Q: What does HSE06 give for H<sub>i</sub><sup>0</sup> in ScNiNO (space group Pmmm) (32-atom cell)?
A: The net spin magnetization integrated over the cell is 0.942 Bohr magnetons and the maximum local spin moment is 1.651 Bohr magnetons.

Q: What does PBEsol give for Sn<sub>Se</sub><sup>0</sup> (site 1 of 3) in Pb<sub>4</sub>Sn<sub>2</sub>Se<sub>3</sub>Te<sub>3</sub> (space group P1) (24-atom cell)?
A: The mean radial displacement of the defect's first coordination shell (positive outward) is -0.041 angstrom and the largest displacement of a host atom is 0.344 angstrom.

Task: estimate the HSE03 result for Pt<sub>3</sub>Se<sub>4</sub> (platinum selenide) (space group R-3m).
Answer: electronic density of states near the Fermi level (within about 0.4 eV) 0.281 states/eV per atom

Q: What does r2SCAN give for a neutral Al vacancy (next to 5 Ag, 3 Al and 4 Cu) in Ag2CuAl4 (space group Imm2) (35-atom cell)?
A: The electronic density of states near the Fermi level (within about 0.4 eV) is 0.321 states/eV per atom.

Q: What does r2SCAN+rVV10 give for Te<sub>S</sub> (site 5 of 5) in Mg<sub>2</sub>Pb<sub>5</sub>S<sub>5</sub>Se<sub>2</sub> (space group Cm) (1 in 15)?
A: The energy of substitution is 0.99 eV.

Task: estimate the HSE06+SOC result for V<sub>C</sub><sup>0</sup> in HgZnC<sub>4</sub>N<sub>4</sub>Se<sub>4</sub> (space group P1) (28-atom cell).
Answer: calculated largest eigenvalue gap in the neighborhood of the Fermi level 1.965 eV, calculated ε(lowest unoccupied) − ε(highest occupied) 1.965 eV, net spin magnetization integrated over the cell 1.992 Bohr magnetons, maximum local spin moment 0.846 Bohr magnetons and maximum absolute m<sub>orb</sub> over all atomic sites 0.003 Bohr magnetons

Task: estimate the HISS result for the (110) surface of Nb2Ru3In (space group P4/mmm) (6.7 Å film) (remark: doubtful: it includes the strain energy of another functional's geometry).
Answer: surface energy γ 2.15 J/m2

Task: estimate the r2SCAN result for Mg<sub>2</sub>Rh<sub>3</sub>In intermetallic (space group P4/mmm).
Answer: a 3.140 angstrom, cell length c 9.328 angstrom, ρ 8.525 g/cm3, average distance from each atom to its closest neighbor 2.702 angstrom and shortest interatomic contact 2.683 angstrom

Q: What does r2SCAN give for a (311) slab of NbIr<sub>3</sub> intermetallic (space group Pm-3m) (5.9 Å film)?
A: The electronic density of states near the Fermi level (within about 0.2 eV) is 1.063 states/eV per atom.

Q: What does OFR2 give for CsCl-type LaIn (space group Pm-3m)?
A: The electronic density of states near the Fermi level (within about 0.4 eV) is 0.669 states/eV per atom.

Task: estimate the PBEsol+DMFT result for NbMn<sub>2</sub>S<sub>6</sub> (niobium manganese sulfide) (space group C2/m).
Answer: calculated bandgap energy 0.00 eV

Task: estimate the r2SCAN result for a (11-20) slab of RbGaSbH (space group P3m1) (10.9 Å film).
Answer: calculated bandgap energy 1.69 eV

Q: What does BEEF-vdW give for F<sub>N</sub> (next to 6 Nb) in ZrNb<sub>3</sub>N<sub>4</sub> (zirconium niobium nitride) (space group P-6m2) (1 in 16)?
A: The electronic density of states near the Fermi level (within about 0.4 eV) is 0.333 states/eV per atom.

Task: estimate the HSE06 result for In<sub>Al</sub> (site 1 of 2) in IrAl<sub>3</sub> intermetallic (space group Pnma) (1 in 24) (remark: doubtful: it includes the strain energy of another functional's geometry).
Answer: energy of substitution 0.85 eV

Q: What does PBEsol give for a (11-20) slab of Eu (space group P6<sub>3</sub>/mmc) (11.4 Å film)?
A: The electronic density of states near the Fermi level (within about 0.2 eV) is 2.031 states/eV per atom, the spin polarisation near the Fermi level is 46.20 % and the maximum local spin moment is 7.343 Bohr magnetons.

Q: What does r2SCAN give for V<sub>Se</sub><sup>0</sup> (site 2 of 2) in Sc<sub>4</sub>SiSe<sub>3</sub> (space group I4/mmm) (32-atom cell)?
A: The mean radial displacement of the defect's first coordination shell (positive outward) is 0.004 angstrom and the largest displacement of a host atom is 0.056 angstrom.

Task: estimate the SCAN+rVV10 result for Sc<sub>2</sub>N (scandium nitride) (space group I4<sub>1</sub>/amd).
Answer: electronic density of states near the Fermi level (within about 0.2 eV) 0.924 states/eV per atom

Task: estimate the r2SCAN result for a (110) slab of YScN<sub>2</sub> (yttrium scandium nitride) (space group I4<sub>1</sub>/amd) (9.9 Å film).
Answer: ionization energy 3.22 eV

Q: What does LDA give for Sn<sub>Al</sub> (5-fold site) in BaAuAl<sub>6</sub> intermetallic (space group P4/mmm) (1 in 24) (remark: doubtful: it includes the strain energy of another functional's geometry)?
A: The energy of substitution is -0.22 eV.

Task: estimate the HSE12 result for Tl2O6BrCl (space group R3m).
Answer: reciprocal of the direction-averaged inverse hole effective mass 1.253 m₀

Task: estimate the r2SCAN result for CoNi3 (space group P4/mmm) (remark: doubtful: it includes the strain energy of another functional's geometry).
Answer: formation energy -0.01 eV per atom

Q: What does PBEsol give for Mo<sub>Nb</sub> in Ba<sub>2</sub>AlNbO<sub>6</sub> (barium aluminum niobium oxide) (space group Fm-3m) (1 in 4)?
A: The calculated largest eigenvalue gap in the neighborhood of the Fermi level is 2.246 eV and the calculated ε(lowest unoccupied) − ε(highest occupied) is 0.000 eV.

Task: estimate the r2SCAN result for Ta<sub>Nb</sub> in LaNb<sub>2</sub>Fe<sub>9</sub> intermetallic (space group C2/m) (1 in 6) (remark: doubtful).
Answer: energy of substitution -0.13 eV

Task: estimate the r2SCAN result for V<sub>Ga</sub><sup>0</sup> (9-fold site) in La<sub>2</sub>ZnGa<sub>2</sub> intermetallic (space group C2/m) (30-atom cell).
Answer: electronic density of states near the Fermi level (within about 0.4 eV) 0.670 states/eV per atom

Q: What does PBEsol give for KGaH<sub>2</sub> (potassium gallium hydride) (space group Cmcm)?
A: The G<sub>H</sub> is 12.45 GPa, the VRH Young's modulus is 31.16 GPa, the ν<sub>H</sub> is 0.251, the polycrystalline longitudinal sound velocity is 3.784 km/s and the shear sound speed (polycrystalline) is 2.181 km/s.

Q: What does PBEsol give for Mg<sub>2</sub>ZnN<sub>2</sub> (magnesium zinc nitride) (space group C2/m) (remark: without LO-TO splitting)?
A: The highest optical phonon frequency at Γ is 667 cm⁻¹.

Task: estimate the LDA result for a (101) slab of CaLa<sub>4</sub>N<sub>4</sub> (calcium lanthanum nitride) (space group I4/m) (8.9 Å film) (remark: doubtful: it includes the strain energy of another functional's geometry).
Answer: surface energy γ 0.76 J/m2

Q: What does LDA give for a (100) slab of Pu<sub>2</sub>Rh<sub>2</sub>In intermetallic (space group P4/mbm) (11.1 Å film) (remark: doubtful: it includes the strain energy of another functional's geometry)?
A: The surface energy γ is 1.65 J/m2.

Task: estimate the r2SCAN result for a (001) slab of rutile HfO<sub>2</sub> (4.8 Å film).
Answer: average distance from each atom to its closest neighbor 1.985 angstrom, vertical distance between the film's topmost and bottommost nuclei 3.077 angstrom and shortest interatomic contact 1.967 angstrom

Q: What does r2SCAN give for a (001) slab of NpB<sub>12</sub> (neptunium boride) (space group Fm-3m) (11.1 Å film)?
A: The total magnetic moment per atom is 0.29 μ_B/atom.

Q: What does SevenNet-0 (machine-learned potential) give for a neutral Nb-on-Pd antisite in NbPdGe (space group P-62m) (27-atom cell, from the pure elements)?
A: The E<sub>form</sub> is 0.22 eV.

Q: What does PBEsol+D3 give for a (10-11) slab of MgZn<sub>2</sub>N<sub>2</sub> (magnesium zinc nitride) (space group P-3m1) (12.8 Å film)?
A: The electron affinity (EA) is 3.29 eV.